DFT results

Zr5Te6 (space group P-3m1), lutetium incorporated on the zirconium sublattice (LuZr) (site 1 of 4), 1/15 substitution by HSE12s → density of states within about 0.4 eV of the Fermi energy 0.491 states/eV per atom
Ru2CoNi3Al6 (space group P3m1), neutral Al-on-Ni antisite (site 1 of 3), 36-atom cell by r2SCAN+rVV10 → density of states within about 0.4 eV of the Fermi energy 0.373 states/eV per atom
LuAg4 (space group C2/m) by PBEsol → density of states within about 0.4 eV of the Fermi energy 0.294 states/eV per atom
MgRh2Zn (space group P4/mmm), neutral antisite rhodium on the magnesium sublattice (RhMg), 32-atom simulation cell by optPBE-vdW → density of states within about 0.4 eV of the Fermi energy 0.801 states/eV per atom
Ti2MnTe6 (space group P-3m1), neutral tellurium vacancy (VTe) (site 1 of 3), 36-atom simulation cell by LDA → density of states within about 0.4 eV of the Fermi energy 0.512 states/eV per atom, spin polarization near the Fermi level 9.92 %, total spin moment per cell 13.9 μ_B, largest atomic spin magnetic moment 3.989 μ_B
CaMg2Pt (space group Pnma), neutral Ca vacancy, 32-atom cell by HISS → density of states within about 0.4 eV of the Fermi energy 0.403 states/eV per atom
Pt5S5Se3Te2 (space group P3m1), neutral antisite sulfur on the platinum sublattice (SPt) (site 3 of 5), 45-atom simulation cell by r2SCAN+D3(BJ) → density of states within about 0.4 eV of the Fermi energy 0.257 states/eV per atom
CoPtSe4 (space group P1) by rVV10 → density of states within about 0.4 eV of the Fermi energy 0.509 states/eV per atom
ZrPtAl (space group P-62c) by PBEsol (remark: doubtful: the average over energy may be far from the value at the Fermi level itself, and can even change the other way) → density of states within about 0.4 eV of the Fermi energy 0.472 states/eV per atom
CaCuZnAl (space group R3m) by PBEsol → density of states within about 0.4 eV of the Fermi energy 0.424 states/eV per atom
Hf7TiCo4Au4 (space group Cm) by PBEsol → density of states within about 0.4 eV of the Fermi energy 0.659 states/eV per atom, enthalpy of mixing ΔH_mix from the P21/m end members Hf2CoAu and Ti2CoAu 7.248 meV/atom
ZrTiAu2In4 (space group Cmmm) by PBEsol → density of states within about 0.4 eV of the Fermi energy 0.479 states/eV per atom, enthalpy of mixing ΔH_mix from the P4/mmm end members TiAuIn2 and ZrAuIn2 5.188 meV/atom